Crystal, System, Theory, Remark, Result
clean α-Al₂O₃(0001) slab, "C atom (bonded to 3 H and C; one of 2 alike) of intact adsorbed iPrOH, adsorbate coverage of 0.73 per nm²", HSE06 ΔSCF on r²SCAN+rVV10 geometries, -, binding energy Eb of the carbon 1s level with respect to the vacuum level of the surface without adsorbates (calibrated to one measured line) 290.44 eV
α-cristobalite SiO2(101) with 4.9 single silanols per nm², "C atom (in C5H5Ru; bonded to H, 2 C and Ru; one of 5 alike) of the adsorbed product of the step O-H* + RuCp2 → O-Ru(C5H5)* + CpH, coverage 0.61 per nm²", r²SCAN ΔSCF on r²SCAN+rVV10 geometries, "its lab check passed, but had no case like this; the product may have lower forms", binding energy Eb of the carbon 1s level with respect to the vacuum level of the surface without adsorbates (calibrated to one measured line) 290.62 eV
"HfO₂(1̄11) (monoclinic, hydroxylated, 2.3 terminal OH nm⁻² + 2.3 bridging OH nm⁻²)", "C atom (bonded to 3 H and N; one of 6 alike) of intact adsorbed SiH(NMe2)3, adsorbate coverage of 0.76 per nm²", PBEsol ΔSCF on r²SCAN+rVV10 geometries, "its lab check passed, but had no case like this", binding energy Eb of the carbon 1s level with respect to the vacuum level of the surface without adsorbates (calibrated to one measured line) 290.42 eV
"(2×2)-O/Ru(0001) (0.25 ML, hcp hollow)", "C atom (bonded to 3 H and B; C-B 1.64 Å) of intact adsorbed BMe3, adsorbate coverage of 0.99 per nm²", RPBE ΔSCF on r²SCAN+rVV10 geometries, "its lab check passed, but had no case like this", "C 1s binding energy (referenced to the Fermi level, calibrated to one measured line) 282.73 eV"
Cl–Si(100)(2×1) with one Si–Cl bond per dimer atom, "C atom (in C6H10; bonded to 2 H and 2 C; one of 2 alike) of reacted 3-hexyne (turned into C6H10Cl (with Cl from the slab, on Si)), adsorbate coverage of 0.85 per nm²", PBEsol ΔSCF on r²SCAN+rVV10 geometries, other products may be lower, binding energy Eb of the carbon 1s level with respect to the vacuum level of the surface without adsorbates (calibrated to one measured line) 290.02 eV
bare (110)-oriented molybdenum surface, "C atom (in C2H5; bonded to 2 H and C, and to 3 Mo of the surface) of reacted GaEt3 (split into C4H10Ga (on Mo) and C2H5 (on Mo)), adsorbate coverage of 0.89 per nm²", PBEsol ΔSCF on r²SCAN+rVV10 geometries, "its lab check passed, but had no case like this; other products may be lower", "C 1s binding energy (referenced to the Fermi level, calibrated to one measured line) 284.72 eV"